DFT results

compound, symmetry, system, functional, remark, maximum zone-center phonon frequency (no LO-TO splitting) [cm-1]
rhombohedral ordered Mg0.25Cd0.75Se0.25Te0.75, "R3m, #160", -, PBEsol, without LO-TO splitting, 249
cubic BiNiHf, "F-43m, #216", (110) plane strained biaxially by +1.5%, SevenNet-0 (machine-learned potential), without LO-TO splitting, 171
NaLi3B2F10, C2/m, +0.5% biaxial strain in the (001) plane, PET-OMat-S (machine-learned potential), without LO-TO splitting, 1048
orthorhombic Al2Ga2P2BiSb, "Pmm2, #25", -, HISS, without LO-TO splitting, 406